{"compound": "near-surface N out-diffusion in Rh(111)", "system": "1.8 N atoms/nm², from its most stable site 2.15 to 4.3 Å deep to that up to 2.15 Å deep", "method": "BEEF-vdW on rescaled rev-vdW-DF2 geometries", "overall barrier (without zero-point energy) [eV]": 1.58}
{"compound": "hydroxylated α-cristobalite SiO2(101) (single silanols, 4.9 OH/nm²)", "system": "W atom (in C8H19N2OW; bonded to 2 N and O, and to O of the surface) of the adsorbed product of the step O-W(NtBu)2(NMe2)* + H2O → O-W(NtBu)2(OH)* + HNMe2 (earlier: W(NtBu)2(NMe2)2 binds at O-H and loses NMe2 as HNMe2), coverage 0.61 per nm²", "method": "r2SCAN on r2SCAN+rVV10 geometries", "remark": "the product may have lower forms", "Bader charge of W (ground state) [e]": 2.56, "Bader charge of W (with the core hole, counting its charge) [e]": 2.36, "adsorbate's gain of Bader electrons with the core hole (which overstates the charge transfer)": 0.22}
{"compound": "BCl3 adsorbed on Si(100)-(2×1), with one Cl on each dimer atom", "system": "coverage 0.85 per nm², intact", "method": "r2SCAN+rVV10", "deformation energy of the surface [eV]": 0.00, "deformation energy of the adsorbate [eV]": 0.00, "interaction energy of the deformed adsorbate and surface [eV]": -0.25, "nonlocal dispersion term of the adsorption energy [eV]": -0.18, "zero-point energy change on adsorption [eV]": 0.01, "highest harmonic wavenumber of the adsorbate [cm-1]": 947}
{"compound": "R-type 2L-MoSe2 in a sliding-induced stacking transition from AbA BcB to AbA CaC", "system": "under a vertical pressure of 1 GPa, sites lettered from the bottom, anions in capitals", "method": "optB86b-vdW", "remark": "not checked against measurements; sensitive to the choice of valence shells", "energy of a shear domain wall (Frenkel-Kontorova model) [eV/nm]": 1.075, "energy of a tensile domain wall (Frenkel-Kontorova model) [eV/nm]": 1.718, "width of a tensile domain wall (Frenkel-Kontorova model) [nm]": 5.10}
{"compound": "free-standing (100) film of 8 cation layers cut from body-centred tetragonal (P42/mnm) ZnO", "system": "indexed on a 5.5 × 5.5 × 3.3 Å cell, bare", "method": "PBEsol on r2SCAN+rVV10 geometries", "remark": "not checked against measurements", "surface energy (mean of both faces) [J/m²]": 0.7, "energy relative to the bulk wurtzite (P63mc) phase [meV per cation]": 155.7, "energy of the crystal that it was cut from relative to the bulk wurtzite (P63mc) phase [meV per cation]": 61.9, "magnitude of the difference between its faces' vacuum levels [eV]": 0.01}
{"compound": "B-substituted polar orthorhombic Hf0.5Zr0.5O2 with B on 12.5% of cation sites and 3.12% of the O sites vacant to compensate it", "system": "stress-free, one quasi-random Hf14Zr14B4O62 cell, single domain, axis 1 the long one and 3 along the polarization as counted from fluorite", "method": "PBEsol", "remark": "not checked against measurements", "piezoelectric constant e33 [C/m²]": -0.92, "piezoelectric constant e31 [C/m²]": -1.19, "piezoelectric constant e32 [C/m²]": -0.75, "piezoelectric constant e15 [C/m²]": -0.21, "piezoelectric constant e24 [C/m²]": 0.32}
{"compound": "zincblende GaAs", "system": "nearest-neighbor H_i–H_i pair, charge 0, atom: Ga with 4 As at 2.44 to 2.49 Å, 2.3 Å from the defect", "method": "HSE06 ΔSCF on r2SCAN geometries", "remark": "such values missed their lab check, which had only other elements; one k-point can split like atoms by about 0.3 eV", "core-level Ga 2p binding-energy shift (relative to the perfect crystal) [eV]": 0.00}
{"compound": "aluminum (110) surface, bare before adsorption, with 2.2 × 10¹⁴ S atoms/cm² adsorbed", "system": "0.90 nm² cell", "method": "RPBE//r2SCAN+rVV10", "remark": "r2SCAN+rVV10 missed its lab check on level shifts", "work function [eV]": 4.15, "change in work function from the unmodified surface [eV]": 0.12}
{"compound": "the aqueous cleavage of the Si-C bond of SiF3-CH3 (a cluster model of a low-k organosilicate) by F⁻", "system": "no further explicit waters, etchant at 1 mol/L, associative path", "method": "ωB97M-V/SMD//B3LYP-D4", "remark": "this method missed its lab check; no saddle was found, so a constrained structure stands in for it; in ωB97M-V/SMD it lies below a neighboring minimum, so is no barrier from that side; with so few waters the separated reactants lie too high, so the etchant seems too reactive", "Gibbs energy of the first transition state relative to the separated reactants (Si-F forms, 25 °C) [kJ/mol]": 15.3}
{"compound": "atomic N/TiN(100), clean surface", "system": "coverage 0.86 per nm²", "method": "r2SCAN+rVV10", "remark": "a bond of the surface opens", "deformation energy of the surface [eV]": 2.98, "interaction energy of the deformed adsorbate and surface [eV]": -6.82, "nonlocal dispersion term of the adsorption energy [eV]": -0.10, "zero-point energy change on adsorption [eV]": 0.10, "highest harmonic wavenumber of the adsorbate [cm-1]": 925}
{"compound": "MoO2Cl2* + SiH3* → MoO2Cl* + SiH3Cl* on Mo(321)", "method": "rev-vdW-DF2", "remark": "this method puts whole depositions too far uphill", "reaction energy (each species adsorbed separately) [eV]": 1.15}
{"compound": "cubic CaF2", "system": "P_Ca", "method": "r2SCAN", "unpaired electrons (charge -4)": 1}
{"compound": "α-Al2O3", "system": "W_i, charge +1, spin 1/2, about Ci symmetry, nucleus: Al with 6 O at 1.79 to 2.22 Å and 1 W at 2.28 Å, 2.28 Å from the atom with the most spin, mean of 2 alike", "method": "PBEsol on HSE06 geometries", "remark": "the isotropic part lacks core polarization", "isotropic ²⁷Al hyperfine coupling a [MHz]": -22.6, "axial ²⁷Al hyperfine coupling b (A∥ = a + 2b) [MHz]": 0.72}
{"compound": "CHNH2(a) → CHNH(a) + H(a) on RhAl(110)-Al/Rh", "method": "optB88-vdW//rev-vdW-DF2", "remark": "the same calculation in rev-vdW-DF2 missed its lab check", "activation barrier from the adsorbed reactant [eV]": 0.86}
{"compound": "reaction Ru(dmbd)(CO)3* + O* → Ru(dmbd)(CO)2* + CO2* on Ru(0001) precovered with 5.0 O per nm²", "system": "1.59 nm² cell, dmbd: 2,3-dimethylbutadiene", "method": "RPBE//rev-vdW-DF2", "remark": "only an estimate, as no saddle converged; the clean surface's cell may differ in width; the clean surface's value is doubtful", "energy of the transition state less that on the clean surface, both relative to the gas [eV]": 1.44}
{"compound": "Al-terminated θ-CuAl2(001) surface with one Al atom at 2.3 Å depth replaced by Ti", "method": "r2SCAN+rVV10 on rescaled rev-vdW-DF2 geometries", "remark": "the same calculation in rev-vdW-DF2 missed its lab check on pure metals", "substitution energy (Ti taken from solid Ti, Al returned to solid Al) [eV]": -0.33, "segregation energy (from the like site 4.7 Å deep, negative if this site is favored) [eV]": 0.09}
{"compound": "an isolated pair of neutral Sr and Sn atoms", "system": "lowest electronic state found, head-on collision, by centre-of-mass energy", "method": "scalar-relativistic MP2", "remark": "not checked against measurements", "distance of closest approach (at 1 eV) [Å]": 2.425, "distance of closest approach (at 3 eV) [Å]": 2.211, "distance of closest approach (at 10 eV) [Å]": 1.855, "distance of closest approach (at 30 eV) [Å]": 1.545, "distance of closest approach (at 100 eV) [Å]": 1.214, "distance of closest approach (at 300 eV) [Å]": 0.940}
{"compound": "amorphous In-Ga mixed oxide with a molar In-to-Ga ratio of 1:5", "system": "O atom (bonded to 4 Ga; 3.83 Å from the defect) at an O vacancy (charge 0; the missing O was bonded to 2 In and 2 Ga; nearest metals In at 2.0 Å, In at 2.0 Å, Ga at 2.1 Å, Ga at 2.5 Å and Ga at 3.1 Å)", "method": "r2SCAN", "remark": "not checked against measurements; a learned potential made the glass; with the core hole its sign may differ", "initial-state O 1s binding-energy shift (relative to its element's mean in the defect-free film) [eV]": 0.10, "initial-state O 1s binding-energy shift (relative to the same atom without the defect) [eV]": 0.09}
{"compound": "second intermediate in the aqueous cleavage of the Si-C bond of Si(CH2SiH3)2(OH)-CH2SiH3 (a cluster model of SiC or SiCO) by HF", "system": "3 further explicit waters, etchant at 1 mol/L, dissociative path; at this point: with the bond broken and nothing in its place", "method": "B3LYP-D4/C-PCM", "Si-C distance (bond to the leaving group) [Å]": 3.944}
{"compound": "a-InGaZnO4 model prepared by cooling at 270 K/ps", "system": "Ga atom (bonded to 4 O; 3.38 Å from the defect) at an O vacancy (charge 0; the missing O was bonded to 1 In, 1 Ga and 2 Zn; nearest metals In at 1.6 Å, Zn at 1.8 Å, Ga at 2.3 Å, Zn at 2.8 Å and Ga at 3.4 Å)", "method": "r2SCAN", "remark": "not checked against measurements; a learned potential made the glass; with the core hole its sign may differ", "initial-state Ga 1s binding-energy shift (relative to its element's mean in the defect-free film) [eV]": 0.10, "initial-state Ga 1s binding-energy shift (relative to the same atom without the defect) [eV]": 0.10}
{"compound": "germanium-doped InAs (F-43m) with a dopant concentration of 6.6×10²⁰ atoms/cm³ (3.7% of the indium replaced)", "system": "periodic array of neutral dopants, at the undoped r2SCAN+rVV10 lattice", "method": "r2SCAN", "remark": "not checked against measurements; rough, as the carriers share unlike valleys", "mean linear lattice strain if the cell were freed [%]": -0.066, "linear lattice strain per dopant density [Å³]": -1.01, "theoretical change in the band gap from the dopants' lattice strain alone [eV]": 0.011}
{"compound": "copper (110) surface, bare before adsorption, with 11.2 × 10¹⁴ Br atoms/cm² adsorbed", "system": "removal of one surface atom as CuBr(g), 0.72 nm² cell", "method": "RPBE//r2SCAN+rVV10", "remark": "not checked against measurements; a rebuilt layer, which a real surface needn't reach; an upper bound", "removal energy (at the easiest site found, with any ligands taken from the surface) [eV]": 1.87}
{"compound": "gas-phase dissociative ionization e⁻ + GaH2Et → GaHEt⁺ + H + 2 e⁻", "method": "r2SCAN-D4//ωB97X-D3(BJ)", "remark": "not checked against measurements", "thermochemical threshold energy at 0 K [eV]": 9.73}
{"compound": "single Li atom on a freestanding h-BN monolayer with a tetravacancy made by removing one nitrogen atom and its three nearest neighbours", "system": "where it lands, in a periodic sheet of 68 atoms", "method": "r2SCAN+rVV10", "highest filled level relative to the vacuum (on the atom's side) [eV]": -6.07, "lowest empty level relative to the vacuum (on the atom's side) [eV]": -5.10}